{"formula": "hexagonal MnAl₆Sn₂", "sg": "P6̄2m", "xc": "DFT-r2SCAN", "D_calc [g/cm3]": 4.545, "avg. NN distance rNN [Å]": 2.549, "a-axis lattice constant [Å]": 7.249, "cell length c [Å]": 3.647, "mean distance between the tin site and the 9 closest atoms [Å]": 2.965}
{"formula": "cubic SnHg₃S₄", "sg": "P4̄3m", "case": "+1% isotropic strain within the (001) plane", "xc": "evGW0@PBEsol", "calculated electronic band gap [eV]": 0.89}
{"formula": "tetragonal Pb₂Lu₂O₅", "sg": "P4/mmm", "case": "in the Ba₂Lu₂O₅ lattice", "xc": "HISS+SOC", "electron effective mass m* [mₑ]": 0.35}
{"formula": "monoclinic AgCd₂InSe₄", "sg": "Cm", "xc": "AM05", "mean atomic volume [Å^3/atom]": 28.0}
{"formula": "tetragonal RuNi₄Al₅", "sg": "P4/mmm", "case": "[001] axis strained by +1.5%, remaining dimensions unchanged", "xc": "DFT-r2SCAN", "DOS near EF (about ±0.2 eV) [states/eV per atom]": 0.436, "energy relative to the unstrained structure [meV per atom]": 1.963, "uniaxial stress (+ tensile, − compressive) [GPa]": 3.698}
{"formula": "hexagonal SrPdP", "sg": "P6₃/mmc", "xc": "AM05", "mean atomic volume [Å^3/atom]": 21.5}
{"formula": "filled skutterudite LaOs₄As₁₂", "case": "at 9 gigapascals", "xc": "DFT (LDA)", "DOS near EF (about ±0.4 eV) [states/eV per atom]": 0.518}
{"formula": "AlB2-type NbB2", "sg": "P6/mmm", "xc": "TPSS", "mean atomic volume [Å^3/atom]": 9.3}
{"formula": "hexagonal V₂CrC₆", "sg": "P6/mmm", "case": "in the V₂CrB₆ lattice", "xc": "DFT-r2SCAN", "magnetic moment per atom [μ_B/atom]": 0.56}
{"formula": "cubic potassium manganese chloride", "sg": "Pm3̄m", "case": "-3% isotropic strain within the (111) plane", "xc": "DFT-r2SCAN", "remark": "doubtful", "reciprocal of the direction-averaged inverse hole effective mass [mₑ]": 1.114}
{"formula": "Ti₄AlN₃ MAX phase", "case": "sheared by +5.4% between the [11̄00] and [112̄0] axes", "xc": "TM", "calculated electronic band gap [eV]": 0.00, "measured": "unstrained Ti4AlN3 (P63/mmc): band gap = 0 eV (a metal, no gap)"}
{"formula": "monoclinic Cu₂CdSiS₂Se₂", "sg": "C2", "case": "sheared by +1.5% between the [100] and [010] axes", "xc": "DFT-HSE06", "calculated electronic band gap [eV]": 1.88}